Computed values

compound & space group & theory & remark & result \\
\hline
KAcSnPbSe4 & I-4m2 & mBJ & - & hole mass (harmonic mean over directions) 0.144 m_e \\
CdMgP4Si2 & I-4, #82 & r2SCAN & - & hole mass (harmonic mean over directions) 0.373 m_e; shear modulus (Hill average) 40.78 GPa; Young's modulus (Hill average) 105.0 GPa; elastic constant C11 128.0 GPa; elastic constant C12 57.82 GPa \\
ordered Sc0.5In0.5N & R-3m, #166 & SCAN & - & hole mass (harmonic mean over directions) 0.419 m_e \\
Br2CdClK & P21/m, #11 & WC & doubtful & hole mass (harmonic mean over directions) 3.402 m_e \\
CsLiNiF6 & P312 & SCAN & doubtful & hole mass (harmonic mean over directions) 7.280 m_e \\
BiNbO6Sr2 & R-3, #148 & SCAN & - & hole mass (harmonic mean over directions) 0.432 m_e \\
InO2SY & P4mm, #99 & LAK & doubtful & hole mass (harmonic mean over directions) 0.805 m_e \\
AlCsS2 & C2/c, #15 & PBEsol & - & hole mass (harmonic mean over directions) 1.826 m_e; shear modulus (Hill average) 8.49 GPa; Young's modulus (Hill average) 21.77 GPa; Poisson's ratio (Hill average) 0.283; longitudinal speed of sound in a polycrystal 3.009 km/s \\
Cd2GaLiSe4 & I-4, #82 & PBEsol & - & hole mass (harmonic mean over directions) 0.337 m_e; shear modulus (Hill average) 16.53 GPa; Young's modulus (Hill average) 44.13 GPa; elastic constant C11 58.63 GPa; elastic constant C12 39.39 GPa \\
Ba2CuLiSb2 & P-6m2, #187 & LDA & doubtful: the gap is so narrow that the bands may be inverted & hole mass (harmonic mean over directions) 0.095 m_e \\
Br6NiPt & R-3, #148 & HSE06 & not the ground state; doubtful & hole mass (harmonic mean over directions) 0.846 m_e \\
Na2Li4PSb & Pmm2 & optPBE-vdW & - & hole mass (harmonic mean over directions) 0.389 m_e; shear modulus (Hill average) 15.56 GPa; Young's modulus (Hill average) 38.19 GPa; Poisson's ratio (Hill average) 0.227; longitudinal speed of sound in a polycrystal 4.413 km/s \\
HgPb2S4Zn & P3m1, #156 & AM05 & - & hole mass (harmonic mean over directions) 0.405 m_e \\
Ga6InP7 & Imm2, #44 & PBEsol & - & hole mass (harmonic mean over directions) 0.242 m_e; shear modulus (Hill average) 49.05 GPa; Young's modulus (Hill average) 122.6 GPa; Poisson's ratio (Hill average) 0.250; Vickers hardness (empirical estimate) 7.406 GPa \\
As3Cd2GePSi & P1, #1 & LDA & doubtful: the gap is so narrow that the bands may be inverted & hole mass (harmonic mean over directions) 0.059 m_e \\
Cd2S4SeZn3 & I-4m2, #119 & r2SCAN & - & hole mass (harmonic mean over directions) 0.402 m_e \\
Ag2I6InY & R3, #146 & HSE06 & - & hole mass (harmonic mean over directions) 1.397 m_e \\
Ba3As6N8O6 & P-3 & r2SCAN & - & hole mass (harmonic mean over directions) 2.137 m_e; highest zone-centre vibration of the computed cell 964.5 cm⁻¹ \\
MgRbSb & P4/nmm, #129 & LDA & - & hole mass (harmonic mean over directions) 0.453 m_e \\
ordered Cs0.75Rb1.25S & Pm, #6 & SCAN & doubtful & hole mass (harmonic mean over directions) 2.161 m_e \\
ordered Cs0.75Rb1.25Te & Pm, #6 & r2SCAN & - & hole mass (harmonic mean over directions) 1.606 m_e; highest zone-centre vibration of the computed cell 95.25 cm⁻¹; energy of mixing from Cs2Te and Rb2Te in the Pnma structure 12.50 meV/atom \\
Cd2S5SeZn4 & P1, #1 & r2SCAN & - & hole mass (harmonic mean over directions) 0.368 m_e; highest zone-centre vibration of the computed cell 322.6 cm⁻¹; energy of mixing from CdZn2Se3 and CdZn2S3 in the Cc structure 3.559 meV/atom \\
CsNaCdTe2 & I-4m2 & r²SCAN-L & - & hole mass (harmonic mean over directions) 0.539 m_e \\
Ba2CaNb2O9Sr & P-3m1, #164 & HSE06 & doubtful & hole mass (harmonic mean over directions) 1.819 m_e \\
Hf2N2Te & Immm, #71 & MVS & - & hole mass (harmonic mean over directions) 0.673 m_e \\
AsFO3S & P21/m, #11 & LDA & - & hole mass (harmonic mean over directions) 1.439 m_e \\
GeSc2Se4 & C2/m, #12 & PBEsol & - & hole mass (harmonic mean over directions) 0.510 m_e; shear modulus (Hill average) 28.04 GPa; Young's modulus (Hill average) 71.15 GPa; Poisson's ratio (Hill average) 0.269; longitudinal speed of sound in a polycrystal 4.297 km/s \\
LuN2OTa & Fmm2, #42 & LDA & doubtful & hole mass (harmonic mean over directions) 0.478 m_e \\
Y3TaS7 & Cmcm & r²SCAN+D3(BJ) & - & hole mass (harmonic mean over directions) 0.816 m_e \\
B2BaMgO6Sr & Cm, #8 & r²SCAN+D3(BJ) & - & hole mass (harmonic mean over directions) 1.381 m_e \\
CdMg2OS2 & Cm, #8 & r2SCAN & - & hole mass (harmonic mean over directions) 0.565 m_e; highest zone-centre vibration of the computed cell 484.1 cm⁻¹; energy of mixing from CdMg2O3 and CdMg2S3 in the P3m1 structure 69.68 meV/atom \\
Bi2S2Sb2Se3Te & Cm, #8 & r²SCAN+D3(BJ) & - & hole mass (harmonic mean over directions) 0.576 m_e; highest zone-centre vibration of the computed cell 239.4 cm⁻¹; energy of mixing from BiSbSTe2 and BiSbSSe2 in the Cm structure -6.937 meV/atom \\